First-principles data

We ran DFT-LDA on Au2InBS4 (I-4) and found that its density of states within about 0.2 eV of the Fermi energy is 0.070 states/eV per atom. We ran DFT-LDA on HfGa2Al3 (P-4m2) and found that its computed bandgap is 0.00 eV. When HfTiNi2W2 (Imm2) is calculated with optB86b-vdW (remark: doubtful: it includes the strain energy of another functional's geometry), the formation energy from the elements is -0.10 eV atom⁻¹. We ran DFT (PBEsol) on BaSc2Y (P4/mmm) and found that its bulk modulus is 23 GPa. When Ag4Hg (Immm) is calculated with BEEF-vdW (remark: without LO-TO splitting), the highest optical phonon frequency at Γ is 132 cm⁻¹. We ran DFT-LDA on CoCuCrS4 (P222) (remark: doubtful) and found that its formation energy from the elements is -0.52 eV atom⁻¹. We ran OFR2 on Sr3CaSe8 (P2) and found that its cell volume per atom is 27.4 Å3/atom. When YPbGe (Pm) is calculated with MACE-MPA-0 (machine-learned potential), the highest phonon frequency at q = 0 for the cell used in the calculation is 163.0 cm⁻¹ and the formation energy referenced to the Cmcm phases of YGe2 and YPb2 is 86.76 meV atom⁻¹.